optB88-vdW//rev-vdW-DF2 run on Si(CH3)2(OH) adsorbed on Ru(0001) (remark: the same calculation in rev-vdW-DF2 missed its lab check) finished: energy of formation from CH₄(g), SiH₄(g), H₂O(g) and H₂(g) = -1.86 eV
r²SCAN+rVV10//rev-vdW-DF2 run on Ir(C2H5)(CO)3 adsorbed on Ir(111) (remark: the same calculation in rev-vdW-DF2 missed its lab check; a ligand is bound by another atom than usual; some starts fell apart, so it may be short-lived) finished: reaction energy to form it from solid iridium and gaseous CH₄, H₂O and H₂ = 4.90 eV
RPBE//rev-vdW-DF2 run on CN adsorbed on Rh(111) precovered with 6.0 N per nm², 1.01 nm² cell (remark: the same calculation in rev-vdW-DF2 missed its lab check on clean surfaces; the layer has a lower arrangement that the search missed) finished: formation energy relative to CH₄(g), NH₃(g) and H₂(g) = 3.28 eV, change in adsorption energy relative to the clean surface (positive = weaker binding) = 0.45 eV
rev-vdW-DF2 run on Mo((CH3)3CN)2(CH3NCH2)(N(CH3)2) adsorbed on Si-terminated Mo3Si(110) (remark: this method missed its lab check) finished: reaction energy to form it from solid molybdenum and gaseous CH₄, NH₃ and H₂ = 7.80 eV
HSE06 run on H interstitial in amorphous InGaZnO₄ (cooling rate 3 K/ps), mean across 4 OH sites, each with 1 In and 2 Zn next to its O, Fermi level at the bottom of the conduction band, with respect to ½H₂ (remark: a learned potential made the glass; not checked against measurements) finished: E_f (q = +1) = -0.72 eV
r²SCAN+rVV10//rev-vdW-DF2 run on CHCHCHC adsorbed on W(110) (remark: the same calculation in rev-vdW-DF2 missed its lab check) finished: formation energy relative to CH₄(g) and H₂(g) = 2.39 eV
r²SCAN+rVV10//rev-vdW-DF2 run on Al(CH₃)F adsorbate on Mo(321) (remark: the same calculation in rev-vdW-DF2 missed its lab check) finished: reaction energy to form it from solid aluminum and gaseous CH₄, HF and H₂ = -3.00 eV
HISS run on oxygen interstitial defect in amorphous In-Ga-Zn oxide of metal composition In:Ga:Zn = 2:3:1, at a site where it rests at charge 0 as a peroxide ion, with O bonded to Ga at 1.94 Å, In at 2.25 Å, Ga at 2.29 Å, and O bonded to In at 2.21 Å, In at 2.35 Å, Fermi level at the conduction band minimum, against ½O2 (remark: a learned potential made the glass; not checked against measurements, and a related check on crystals missed; one site in one model) finished: E_f (q = 0) = 1.16 eV, E_f (q = -2) = -1.67 eV
HSE06 run on interstitial H in amorphous In-Ga-O with an In/Ga atomic ratio of 2/1, mean over 7 sites with 2 In around the hydroxyl's O, Fermi level at the conduction band minimum, against ½H2 (remark: a learned potential made the glass; not checked against measurements) finished: E_f (q = +1) = -1.08 eV
RPBE//rev-vdW-DF2 run on CN adsorbed on the Al/Sc-terminated Al₃Sc(111) surface (remark: the same calculation in rev-vdW-DF2 missed its lab check; the surface itself rearranges) finished: formation energy relative to CH₄(g), NH₃(g) and H₂(g) = 2.73 eV
r2SCAN run on interstitial H near the monoclinic HfO₂(001)/amorphous SiO₂ interface, 0.5 Å into the amorphous SiO2 from interface 1, bonded to 1 O at charge +1, bonded to 2 Hf at charge -1, Fermi level at the VBM of monoclinic HfO2, against H2 molecules (remark: one site in one model; not checked against measurements) finished: E_f (q = +1) = -2.93 eV
rev-vdW-DF2 run on Ni(cyclo[CCHCHCHCH]) adsorbed on Al/Ni-terminated NiAl(110) precovered with 3.2 I per nm², simulation cell of 0.94 nm² in the surface plane (remark: this method missed its lab check on clean surfaces) finished: formation energy with Ni(s), CH₄(g) and H₂(g) as reference states = 6.06 eV
r²SCAN+rVV10//rev-vdW-DF2 run on PH₂ adsorbate on Cu(111) (remark: the same calculation in rev-vdW-DF2 missed its lab check) finished: formation energy relative to PH₃(g) and H₂(g) = -1.00 eV
HISS run on V_O near the a-SiO₂/a-InGaZnO₄ interface, 3.0 Å from interface 2 in a-SiO₂, coordinated by 2 Si, EF at the a-InGaZnO₄ VBM, chemical potential referenced to O₂ molecules (remark: one site in one model; not converged with the cell's size; not checked against measurements) finished: E_f (q = +2) = -3.44 eV
rev-vdW-DF2 run on Co(CH₃NC(CH₃)NCH₂) adsorbed on Co/Si-terminated CoSi(100) (remark: this method missed its lab check) finished: reaction energy to form it from solid cobalt and gaseous CH₄, NH₃ and H₂ = 3.93 eV
r²SCAN+rVV10//rev-vdW-DF2 run on SiH3SiH adsorbed on Si-terminated PtSi(011) (axes b < a < c) (remark: the same calculation in rev-vdW-DF2 missed its lab check) finished: formation energy relative to SiH₄(g) and H₂(g) = -0.71 eV